A lead-for-strontium substitution in Sr₂AuBiO₆ (strontium gold bismuth oxide) (space group C2/m, monoclinic) (sublattice concentration 1/10) was studied in LC-ωPBE, where its theoretical widest gap near the Fermi level equals 7.769 eV and its theoretical gap between filled and empty levels equals 7.769 eV.
Within GGA-PBEsol, the (101) facet of Ti₄CoSn intermetallic (space group P4/mcc, tetragonal) (8.0 Å thick layer) is found to have a density of states within about 0.2 eV of the Fermi level of 1.327 states/eV per atom.
A sulfur-for-bromine substitution (3-fold site) in Li₂CaBr₄ (lithium calcium bromide) (space group C2/m, monoclinic) (sublattice concentration 1/20) was studied in r²SCAN, where its net spin moment of the cell equals 1 μB and its largest spin moment on one atom equals 0.649 μB.
Within r2SCAN+SOC, a neutral copper vacancy defect (site 5 of 5) in LaCu₁₀In intermetallic (space group Pmmm, orthorhombic) (24-atom supercell, referenced to the pure elements) is found to have a defect formation energy of 1.08 eV.
A neutral nitrogen vacancy defect in inverse perovskite InLa₃N (40-atom supercell, referenced to the pure elements) was studied in PET-OMat-S (machine-learned potential), where its defect formation energy equals 3.82 eV.
A neutral boron vacancy defect (site 1 of 3) in NbW₂MoB₄ (niobium tungsten molybdenum boride) (space group Amm2, orthorhombic) (24-atom supercell, referenced to the pure elements) was studied in GGA-PBEsol, where its defect formation energy equals 1.61 eV.
BaRh₄O₈ (barium rhodium oxide) (space group R3̄m, rhombohedral) was studied in HSE, where its theoretical widest gap near the Fermi level equals 2.691 eV.
The (010) surface of SrCa3Zn (space group Cm) (8.2 Å film) was studied in HSE12s, where its theoretical band gap equals 0.00 eV.
The (11-20) surface of LaRhCuZn (space group R3m) (4.3 Å film) was studied in r2SCAN+SOC, where its theoretical band gap equals 0.00 eV.
Within BEEF-vdW, the (110) facet of SrWO₄ (strontium tungsten oxide) (space group Cmc2₁, orthorhombic) (7.5 Å thick layer) is found to have an electron affinity of 2.70 eV.
Within r²SCAN, the (001) facet of BaTiO₃ (barium titanium oxide) (space group C2/m, monoclinic) (12.1 Å thick layer) is found to have a surface energy of 0.73 J/m².
Within r2SCAN+D3(BJ)-ATM, a two-dimensional (2D) nanosheet of ZrSSe (space group Pmn2₁, orthorhombic) (2 layers thick) is found to have a cleavage energy of 0.26 J/m².
Within HSE12, the (112̄0) facet of RuO₃ (ruthenium oxide) (space group P6₃22, hexagonal) (9.4 Å thick layer) is found to have a theoretical band gap of 0.00 eV.
Si substituting for As in Sc4AsS2 (space group P21/m) (1 in 4) was studied in r2SCAN+D3(BJ), where its density of states within about 0.4 eV of the Fermi level equals 0.556 states/eV per atom.
Within r²SCAN, the (111) facet of Pd₂P (palladium phosphide) (space group Fm3̄m, cubic) (13.0 Å thick layer) is found to have a work function of 4.36 eV.
Within GGA-PBEsol, the (112̄0) facet of MnRhAs (manganese rhodium arsenide) (space group P6₃mc, hexagonal) (6.0 Å thick layer) is found to have a mean distance to the nearest neighbour of 2.444 Å, a distance between the film's outermost nuclei of 4.401 Å and a shortest distance between two atoms of 2.362 Å.
ordered Ga₀.₅Al₀.₅P₀.₅As₀.₅ (space group Pmm2, orthorhombic) was studied in HSE, where its theoretical widest gap near the Fermi level equals 1.937 eV and its theoretical gap between filled and empty levels equals 1.937 eV.
LuYGe₂O₇ (space group C2, monoclinic) was studied in GGA-PBEsol, where its theoretical band gap equals 3.80 eV.
Within GGA-PBEsol, the (010) surface of Cs2AuCdO (space group P21/m) (7.3 Å film) is found to have a density of states within about 0.2 eV of the Fermi level of 0.354 states/eV per atom.
Within HSE, a hafnium-for-molybdenum substitution in NbMo₂Si₆ (niobium molybdenum silicide) (space group C222, orthorhombic) (sublattice concentration 1/8) (remark: doubtful: the average over energy may be far from the value at the Fermi level itself, and can even change the other way) is found to have a density of states within about 0.4 eV of the Fermi level of 0.224 states/eV per atom.
Within GGA-PBEsol, BiLaO₂Se (space group P2₁/m, monoclinic) is found to have a shear modulus (Hill average) of 19.60 GPa, a Young's modulus (Hill average) of 54.35 GPa, a Poisson's ratio (Hill average) of 0.387, a longitudinal speed of sound in a polycrystal of 3.789 km/s, a transverse speed of sound in a polycrystal of 1.630 km/s and an elastic Debye temperature of 199.8 K.
Within GGA-PBEsol, Nb4Mo3Fe (space group Pmmm) is found to have a volume of 15.7 Å³ per atom.
The (101̄0) facet of ZrCoC (zirconium cobalt carbide) (space group P6̄2m, hexagonal) (15.4 Å thick layer) was studied in r2SCAN+rVV10, where its surface energy equals 2.62 J/m².
FeBiO₄ (iron bismuth oxide) (space group I4₁md, tetragonal) was studied in GGA-PBEsol (remark: without LO-TO splitting), where its top optical phonon equals 608 cm⁻¹.
ordered Cd₀.₂₅Zn₀.₇₅Se₀.₅Te₀.₅ (space group R3m, rhombohedral) was studied in HSE, where its lattice constant a equals 4.269 Å and its lattice constant c equals 41.81 Å.
ordered Mg₀.₅Zn₀.₅S₀.₆₂₅Se₀.₃₇₅ (space group P3m1, trigonal) was studied in r²SCAN, where its lattice constant a equals 3.976 Å and its lattice constant c equals 26.09 Å.
Within LDA, an arsenic-for-selenium substitution (site 3 of 4) in TaSe₂ (tantalum selenide) (space group P6̄m2, hexagonal) (sublattice concentration 1/24) is found to have a density of states within about 0.4 eV of the Fermi level of 0.676 states/eV per atom.
A neutral niobium vacancy defect (site 6 of 6) in ordered Ta₀.₂₅Nb₀.₇₅As₀.₁₂₅P₀.₈₇₅ (space group Pm, monoclinic) (32-atom supercell, referenced to the pure elements) was studied in GGA-PBEsol, where its defect formation energy equals 4.66 eV.
Within GGA-PBEsol, Ca₂Cu₃Al intermetallic (space group P6₃/mmc, hexagonal) is found to have a density of states within about 0.4 eV of the Fermi level of 0.489 states/eV per atom and a highest zone-centre vibration of the computed cell of 265.9 cm⁻¹.
A neutral cobalt vacancy defect (next to 8 Co and 4 Ni) in MnCo₅Ni₂ intermetallic (space group P4/mmm, tetragonal) (32-atom supercell) was studied in PBEsol+DMFT, where its largest lasting moment of a d shell in the paramagnet equals 3.383 μB and its largest instantaneous moment of a d shell equals 3.590 μB.
A (001) film of Cr2ZrS4 (about 11 Å thick (on the ordered crystal's own axes), with O for the outermost S) was studied in LDA, where its density of states within about 0.2 eV of the Fermi level equals 0.504 states/eV per atom, its spin polarisation near the Fermi level equals 11.74 % and its largest spin moment on one atom equals 2.512 μB.
CaNi4Sn6 (space group I-42m) was studied in SOGGA, where its theoretical band gap equals 0.00 eV.